Crystal & Case & Theory & Remark & Result \\
\hline
the reaction Zn(C2H5)F* → ZnF* + C2H5* on W(110) & - & RPBE//rev-vdW-DF2 & an adsorbate has partly split; no saddle, as the path falls straight to the products; further bonds break past the saddle & maximum energy along the proposed reaction path, relative to the adsorbed reactant 0.53 eV \\
the reaction SiH3F* → SiH2F* + H* on Si-terminated MnP-type RhSi(011) (axes b < a < c) & - & RPBE//rev-vdW-DF2 & no saddle was found on the path & maximum energy along the proposed reaction path, relative to the adsorbed reactant 0.23 eV; highest energy on the proposed pathway, relative to the vapor-phase reactant 0.11 eV \\
*MoOI$_2$ → *MoOI + *I on Mo(110) predosed with oxygen to 10.7 atoms nm⁻² & periodic surface cell of 1.12 square nanometres & RPBE//rev-vdW-DF2 & the layer rearranges into a higher form than its reference, and a lower one may exist; an adsorbed state may be short-lived; the layer has a lower arrangement that the search missed; the barrier may be too high, as the path starts above the reactants' lowest state; no saddle, and the path may rise further & maximum energy along the proposed reaction path, relative to the adsorbed reactant 2.04 eV \\
reaction Mo(CH3C(CH2)(CH3)N)((CH3)3CN)* → Mo((CH3)3CN)* + CH3C(CH2)(CH3)N* on Si-terminated tetragonal MoSi2(112) & - & r2SCAN+rVV10//rev-vdW-DF2 & the same calculation in rev-vdW-DF2 missed its lab check; a much lower path may exist; no saddle, and the path may rise further & maximum energy along the proposed reaction path, relative to the adsorbed reactant 1.05 eV \\
scission of surface-bound Ir(PF$_3$)$_3$ into surface-bound Ir(PF$_3$)$_2$ and PF$_3$ on Ir(111) & - & r2SCAN+rVV10//rev-vdW-DF2 & the same calculation in rev-vdW-DF2 missed its lab check; no saddle, as the path falls straight to the products & maximum energy along the proposed reaction path, relative to the adsorbed reactant 0.07 eV \\
dissociation of MoO(HCl)(NH)Cl$_3$* into MoO(NH)Cl$_3$* and HCl* on Mo/N-terminated β-Mo$_2$N(001) & - & optB88-vdW//rev-vdW-DF2 & the same calculation in rev-vdW-DF2 missed its lab check; no saddle, as the path falls straight to the products; the top lies below the separated reactants or products & maximum energy along the proposed reaction path, relative to the adsorbed reactant -0.02 eV \\
splitting of Al(C$_2$H$_5$)$_2$Cl* into Al(C$_2$H$_5$)Cl* and C$_2$H$_5$* on the Al$_3$Ta(110) surface with aluminum as the outermost layer & - & optB88-vdW//rev-vdW-DF2 & the same calculation in rev-vdW-DF2 missed its lab check; no saddle was found on the path; the top lies below the separated reactants or products & maximum energy along the proposed reaction path, relative to the adsorbed reactant 0.03 eV; highest energy on the proposed pathway, relative to the vapor-phase reactant -1.66 eV \\
HCl_ads → Cl_ads + H_ads on the (0001) surface of ruthenium & - & r2SCAN+rVV10//rev-vdW-DF2 & the same calculation in rev-vdW-DF2 missed its lab check; no saddle was found on the path & maximum energy along the proposed reaction path, relative to the adsorbed reactant 0.19 eV; highest energy on the proposed pathway, relative to the vapor-phase reactant -0.28 eV \\
SiHBr$_3$(ads) → SiBr$_3$(ads) + H(ads) on Si-terminated C54-phase TiSi$_2$(111) & - & r2SCAN+rVV10//rev-vdW-DF2 & the same calculation in rev-vdW-DF2 missed its lab check; no saddle, as the path falls straight to the products; the top lies below the separated reactants or products & maximum energy along the proposed reaction path, relative to the adsorbed reactant -0.03 eV; highest energy on the proposed pathway, relative to the vapor-phase reactant -0.50 eV \\
decomposition of surface-bound Al(N(CH$_3$)$_2$)(C5H5) into adsorbed Al(N(CH$_3$)$_2$) and cyclopentadienyl fragments on the (110) face of NiAl terminated by aluminum and nickel & - & RPBE//rev-vdW-DF2 & no saddle was found on the path & maximum energy along the proposed reaction path, relative to the adsorbed reactant 0.93 eV \\
reaction Cu(hfac)(cod)* → Cu(cod)* + hfac* on Cu(111) & cod: 1,5-cyclooctadiene, hfac: hexafluoroacetylacetonate & r2SCAN+rVV10//rev-vdW-DF2 & the same calculation in rev-vdW-DF2 missed its lab check; no saddle was found on the path; the top lies below the separated reactants or products & maximum energy along the proposed reaction path, relative to the adsorbed reactant -0.25 eV; highest energy on the proposed pathway, relative to the vapor-phase reactant -1.69 eV \\
the reaction Al(CH3CH(CH2)CH3)2Cl* → Al(CH3CH(CH2)CH3)2* + Cl* on Al/Sc-terminated Al3Sc(111) & - & rev-vdW-DF2 & this method missed its lab check; no saddle, as the path falls straight to the products & maximum energy along the proposed reaction path, relative to the adsorbed reactant 0.16 eV; highest energy on the proposed pathway, relative to the vapor-phase reactant -1.75 eV \\
CoI$_2$(ads) → CoI(ads) + I(ads) on the Co(0001) surface & - & rev-vdW-DF2 & this method missed its lab check; no saddle was found on the path & maximum energy along the proposed reaction path, relative to the adsorbed reactant 0.17 eV \\
surface decomposition of SiBr$_2$N(CH$_3$)$_2$* to SiBrN(CH$_3$)$_2$* + Br* on the Si termination of Mo$_3$Si(110) & - & r2SCAN+rVV10//rev-vdW-DF2 & the same calculation in rev-vdW-DF2 missed its lab check; no saddle was found on the path & maximum energy along the proposed reaction path, relative to the adsorbed reactant 0.27 eV \\
the reaction SiI3* → SiI2* + I* on Ni-terminated δ-Ni2Si(100) (axes b < a < c) & - & optB88-vdW//rev-vdW-DF2 & the same calculation in rev-vdW-DF2 missed its lab check; no saddle was found on the path & maximum energy along the proposed reaction path, relative to the adsorbed reactant 0.00 eV \\
reaction SiBr3* → SiBr2* + Br* on Si-terminated ZrSi2(021) (axes c < a < b) & - & r2SCAN+rVV10//rev-vdW-DF2 & the same calculation in rev-vdW-DF2 missed its lab check; no saddle was found on the path & maximum energy along the proposed reaction path, relative to the adsorbed reactant 0.28 eV \\
splitting of AlH(CH$_3$)* into AlH* and CH$_3$* on Al-terminated γ-TiAl(110) & - & rev-vdW-DF2 & this method missed its lab check; no saddle was found on the path & maximum energy along the proposed reaction path, relative to the adsorbed reactant 0.47 eV \\
the reaction AlH3(N(CH3)3)* → AlH3* + N(CH3)3* on Al-terminated RuAl(100) precovered with 1.9 tmm per nm² & 1.07 nm² cell, tmm: trimethylenemethane & r2SCAN+rVV10//rev-vdW-DF2 & the same calculation in rev-vdW-DF2 missed its lab check on clean surfaces' barriers; no saddle was found on the path & maximum energy along the proposed reaction path, relative to the adsorbed reactant 1.08 eV; highest energy on the proposed pathway, relative to the vapor-phase reactant -1.28 eV; shift in the gas-referenced energy maximum of the proposed path relative to the clean surface 0.16 eV \\
dissociation of adsorbed Cu(CH$_3$NC(CH$_3$)NCH$_2$) into adsorbed Cu and adsorbed CH$_3$NC(CH$_3$)NCH$_2$ on Al-terminated θ-CuAl$_2$(001) & - & rev-vdW-DF2 & this method missed its lab check; no saddle, as the path falls straight to the products & maximum energy along the proposed reaction path, relative to the adsorbed reactant 0.18 eV \\
BH_ads → B_ads + H_ads on the (211) surface of rhodium & - & RPBE//rev-vdW-DF2 & no saddle was found on the path & maximum energy along the proposed reaction path, relative to the adsorbed reactant 0.00 eV \\
surface decomposition of SiHF$_3$* to SiF$_3$* + H* on the Si termination of TaSi$_2$(10-12) & - & optB88-vdW//rev-vdW-DF2 & the same calculation in rev-vdW-DF2 missed its lab check; no saddle, as the path falls straight to the products & maximum energy along the proposed reaction path, relative to the adsorbed reactant 0.13 eV; highest energy on the proposed pathway, relative to the vapor-phase reactant -0.17 eV \\
reaction Ti(NH2)CpCl3* → Ti(HCl)Cp(NH)Cl2* on N/Ti-terminated TiN(100) & - & rev-vdW-DF2 & this method missed its lab check; no saddle, and the path may rise further; a reactant or product has no intact minimum & maximum energy along the proposed reaction path, relative to the adsorbed reactant 2.33 eV \\
the reaction Al(CH3CH(CH2)CH3)2(CH3)* → Al(CH3CH(CH2)CH3)2* + CH3* on Al-terminated Al3Ti(110) & - & optB88-vdW//rev-vdW-DF2 & the same calculation in rev-vdW-DF2 missed its lab check; no saddle, as the path falls straight to the products; further bonds break past the saddle; the top lies below the separated reactants or products & maximum energy along the proposed reaction path, relative to the adsorbed reactant -0.01 eV; highest energy on the proposed pathway, relative to the vapor-phase reactant -1.11 eV \\
decomposition SiH$_3$Cl* → SiH$_3$* + Cl* over Si-terminated IrSi(011), indexed with b < a < c & - & RPBE//rev-vdW-DF2 & no saddle, as the path falls straight to the products; further bonds break past the saddle; the reactant is unbound in this method, so this means little & maximum energy along the proposed reaction path, relative to the adsorbed reactant 0.05 eV \\
reaction SiOH* → OH* + Si* on Si-terminated tetragonal WSi2(112) & - & rev-vdW-DF2 & this method missed its lab check; no saddle, as the path falls straight to the products & maximum energy along the proposed reaction path, relative to the adsorbed reactant 0.27 eV \\
H elimination from cyclo[CH$_2$CH$_2$CH$_2$CHCH]* to give cyclo[CH$_2$CH$_2$CHCHCH]* + H* on the Si-terminated (011) face of PtSi (b < a < c) & - & RPBE//rev-vdW-DF2 & no saddle, as the path falls straight to the products & maximum energy along the proposed reaction path, relative to the adsorbed reactant 1.13 eV; highest energy on the proposed pathway, relative to the vapor-phase reactant 0.20 eV \\
reaction Ni(CH3N(CH3)CH2C(CH3)O)(dmap)* → Ni(dmap)* + CH3N(CH3)CH2C(CH3)O* on Ni(111) & dmap: 1-dimethylamino-2-propoxide & rev-vdW-DF2 & this method missed its lab check; no saddle was found on the path & maximum energy along the proposed reaction path, relative to the adsorbed reactant 0.39 eV \\